Calculated properties

pirquitasite (silver zinc tin sulfide) (I-4, No. 82) by HSE06@PBE => calculated band gap 1.5 eV
TiNb2Mo3N6 (P3m1), +4.5% shear strain between [11-20] and [1-100] by PBE => calculated band gap 0.0 eV